DFT-PBEsol gives a (100)-oriented surface of CuPdSrAsSb (P4/nmm, tetragonal) (d_slab = 6.8 Å) a work function of 3.9 eV. r²SCAN+SOC predicts that Hf5TiRh4 (P4/mmm) has an average DOS within approximately ±0.2 eV of the Fermi level of 0.782 states/eV per atom. DFT-r2SCAN predicts that AlAg2Pd2 (I4/mmm, tetragonal) has an average volume per atom of 16 Å3/atom. MS1 predicts that a neutral Al vacancy (site 5 of 5) in In3Al5P6Sb2 (Cm) (48-atom cell, from the pure elements) (remark: doubtful: it includes the strain energy of another functional's geometry) has an energy of formation of 4.9 eV. DFT-PBEsol gives a neutral copper antisite on the palladium site (site 1 of 2) in Cu5Pd4Rh (P4/mmm, tetragonal) (40-atom cell, chemical potentials of the pure elements) an energy of formation of 0.1 eV. DFT-PBEsol gives LaCuZnGa2 (I-4m2) a formation enthalpy of -0.5 eV per atom. HSE12 gives rhenium at the silicon position in Ti5Si3 (P63/mcm, hexagonal) (1 out of 12) an average DOS within approximately ±0.4 eV of the Fermi level of 0.403 states/eV per atom. r²SCAN+D3(BJ) gives Ta2PtS6 (C2/m, monoclinic) a cell length a of 11.88 Å, a b-axis length of 3.273 Å, a lattice parameter c of 9.945 Å, a mass density of 7.149 g/cm³, a nearest-neighbor distance averaged over all atoms of 2.397 Å and an average distance from Pt to its 4 nearest neighbors of 2.333 Å. DFT-r2SCAN gives a neutral yttrium antisite on the scandium site (site 3 of 5) in InSc5YN7 (Cm, monoclinic) (28-atom cell, chemical potentials of the pure elements) an energy of formation of 0.7 eV. HISS predicts that a (111)-oriented surface of PtLi2H6 (Fm-3m, cubic) (d_slab = 3.8 Å) has a calculated Eg of 5.4 eV. DFT-PBEsol predicts that a (010)-oriented surface of Zr3ScY2N6 (C2/m, monoclinic) (d_slab = 9.8 Å) has a work function of 2.6 eV. DFT-HSE06 predicts that yttrium at the barium position in SrBa2S3 (P-3m1, trigonal) (1 out of 18) (remark: doubtful: it includes the strain energy of another functional's geometry) has a substitution energy E_sub of 0.7 eV. DFT-PBEsol gives a (110)-oriented surface of CoRuTiGe (F-43m, cubic) (d_slab = 8.4 Å) a surface energy per unit area of 1.9 J m-2. DFT-PBEsol predicts that bismuth at the barium position in K2NiF4-type ZrBa2O4 (1 out of 10) has a substitution energy E_sub of 5.1 eV. DFT-r2SCAN gives a neutral yttrium vacancy in AlYN2 (P-4m2, tetragonal) (supercell of 32 atoms) (remark: doubtful) a calculated largest gap near EF of 0.650 eV. DFT-HSE06 predicts that a (100)-oriented surface of Rh2LaB2N (I4/mmm, tetragonal) (d_slab = 5.8 Å) has a calculated Eg of 0.0 eV. DFT (LDA) predicts that a nanosheet of YHSe2 (P21/m, monoclinic) (2-layer) has an ionisation energy of 6.1 eV. DFT-PBEsol gives a neutral Pt vacancy in ScHfPt (Pnma) (24-atom cell, from the pure elements) an energy of formation of 4.2 eV. DFT (LDA) predicts that a (110)-oriented surface of InMnTi2 (P4/mmm, tetragonal) (d_slab = 8.5 Å) has an average DOS within approximately ±0.2 eV of the Fermi level of 0.823 states/eV per atom. DFT-PBEsol predicts that a film, in (100) orientation, of MgK2GeSe4 (≈12-Å-thick layer, indices in the ordered crystal's lattice basis) has an electron affinity of 3.7 eV. BEEF-vdW gives InAl19Ga4P12Sb12 (Cm, monoclinic) a calculated largest gap near EF of 0.691 eV and a calculated HOMO-LUMO gap of 0.691 eV. DFT-HSE06 gives Al2Ga6P4Sb3As (Cm, monoclinic) a mass density of 4.543 g/cm³, a nearest-neighbor distance averaged over all atoms of 2.427 Å, a cell length a of 13.31 Å, a b-axis length of 8.096 Å, a lattice parameter c of 9.675 Å and a β (conventional cell) of 133.4 deg. DFT-PBEsol gives a (100)-oriented surface of CrW3B4 (Imm2, orthorhombic) (d_slab = 7.7 Å) a surface energy per unit area of 4.1 J m-2. DFT-PBEsol gives a (110)-oriented surface of CuNiMg2 (Fm-3m, cubic) (d_slab = 6.5 Å) a surface energy per unit area of 1.2 J m-2. PBEsol+D3(BJ) gives oxygen at the sulfur position (5-fold site) in Na2GeS3 (P21/c, monoclinic) (1 out of 12) a calculated largest gap near EF of 2.510 eV and a calculated HOMO-LUMO gap of 2.510 eV. PET-OMat-S (machine-learned potential) gives titanium at the aluminum position (site 2 of 3) in Al3Ga3In2P8 (Pm, monoclinic) (1 out of 6) a substitution energy E_sub of 0.7 eV. DFT-PBEsol gives Y6GaTe5 (C2/m) an average DOS within approximately ±0.4 eV of the Fermi level of 0.419 states/eV per atom. DFT-r2SCAN predicts that phosphorus at the tellurium position (site 2 of 3) in Sc5Te8 (C2/m, monoclinic) (1 out of 16) has an average DOS within approximately ±0.4 eV of the Fermi level of 0.364 states/eV per atom. BEEF-vdW predicts that WCo6Mn6Ge5 (P-62m, hexagonal) (dopants far apart) has an average DOS within approximately ±0.4 eV of the Fermi level of 0.864 states/eV per atom, a spin polarisation near the Fermi level of -16.01 % and a max. atomic spin moment ms of 2.347 μB. rMS-RPBEl predicts that a neutral carbon vacancy in Si4C (C2, monoclinic) (supercell of 40 atoms, under silicon-rich conditions) (remark: doubtful: it includes the strain energy of another functional's geometry) has an energy of formation of 2.6 eV. DFT-PBEsol predicts that a (010)-oriented surface of AlAu2Pd3 (Cmmm, orthorhombic) (d_slab = 6.2 Å) has an average DOS within approximately ±0.2 eV of the Fermi level of 0.319 states/eV per atom. DFT-r2SCAN gives SnGe2C4Si (I-4, tetragonal) a calculated Eg of 1.9 eV.